| Crystal | Symmetry | System | Theory | Remark | ΔE_sub [eV] |
|---|---|---|---|---|---|
| Si₄GeC₃ | #215 | arsenic replacing germanium (As_Ge), 1 in 4 | PET-OMat-S (machine-learned potential) | - | -0.77 |
| scandium aluminum nitride (ScAlN₂) | #8 | germanium replacing aluminum (Ge_Al) (site 1 of 2), 1 in 9 | r2SCAN meta-GGA | - | 3.89 |
| epsilon-InSe | - | bismuth replacing selenium (Bi_Se) (site 2 of 2), 1 in 16 | DFT-LDA | doubtful: it includes the strain energy of another functional's geometry | 1.92 |
| AlGa3O6 | R3 | Sn substituting for Al, 1 in 4 | DFT (PBEsol) | doubtful | 5.84 |
| Ge₃Si₃N₈ | #6 | boron replacing silicon (B_Si) (site 1 of 3), 1 in 6 | PET-OMat-S (machine-learned potential) | - | 2.77 |
| titanium tin fluoride (TiSnF₈) | #65 | lead replacing titanium (Pb_Ti), 1 in 4 | PBE+D3(BJ) | doubtful | 7.21 |
| PdSeS | #14 | nitrogen replacing sulfur (N_S), 1 in 8 | rVV10 | - | 2.32 |
| WNbS2Se2 | P3m1 | N substituting for Se (next to 3 Nb), 1 in 8 | optB88-vdW | - | 0.56 |
| indium telluride (InTe) | - | antimony replacing tellurium (Sb_Te) in a sheet, 1 in 18 | DFT (PBE) | - | 1.39 |
| scandium indium nitride (Sc₃In₂N₅) | #166 | silicon replacing indium (Si_In), 1 in 6 | DFT (PBEsol) | doubtful | -0.66 |
| NaSn5 | P-421m | Al substituting for Sn (9-fold site), 1 in 20 | r2SCAN meta-GGA | doubtful | 0.44 |
| indium aluminum nitride (InAl₂N₃) | #156 | silicon replacing aluminum (Si_Al) (site 2 of 4), 1 in 12 | DFT (PBEsol) | - | 1.40 |
| TiSi4C5 | R3m | P substituting for C (site 2 of 5), 1 in 20 | DFT (PBE) | - | 1.40 |
| magnesium zinc oxide (Mg₅Zn₂O₇) | #12 | indium replacing zinc (In_Zn), 1 in 6 | DFT (PBEsol) | - | 2.19 |
| Pt-Cu-Al compound Pt₃CuAl₈ | #65 | gallium replacing aluminum (Ga_Al) (next to 4 Pt), 1 in 16 | DFT (PBEsol) | doubtful | 0.36 |
| HfTi₂CN₂ | #44 | tin replacing titanium (Sn_Ti) (site 1 of 2), 1 in 10 | DFT (PBEsol) | - | 6.04 |
| potarite (PdHg) | P4/mmm | In substituting for Hg, 1 in 16 | MACE-MPA-0 (machine-learned potential) | - | -0.76 |
| sodium lithium tantalum oxide (NaLiTa₂O₆) | #146 | lead replacing sodium (Pb_Na), 1 in 4 | DFT-LDA | doubtful: it includes the strain energy of another functional's geometry | 3.27 |
| ruthenium bromide (RuBr₃) | #193 | iodine replacing bromine (I_Br), 1 in 18 | PET-MAD-S 1.6 (machine-learned potential) | doubtful: it includes the strain energy of another functional's geometry | 0.34 |
| Ag-Pd-Cu-Sn compound Ag₄PdCuSn₂ | #6 | gold replacing palladium (Au_Pd), 1 in 4 | DFT (PBEsol) | - | 0.51 |
| RuAl2 | I4/mmm | Mn substituting for Ru, 1 in 9 | MACE-MPA-0 (machine-learned potential) | - | 1.22 |
| Si₆C₅Ge | #1 | nitrogen replacing carbon (N_C) (site 3 of 5), 1 in 10 | PET-OMAD-S (machine-learned potential) | - | -0.24 |
| Al₂NP | #160 | gallium replacing aluminum (Ga_Al) (4-fold site), 1 in 26 | PET-MAD-S 1.6 (machine-learned potential) | - | 0.78 |
| copper indium oxide (CuInO₂) | #12 | zinc replacing copper (Zn_Cu), under +0.75% of biaxial strain in the (11-20) plane, 1 in 9 | DFT (PBEsol) | - | -0.39 |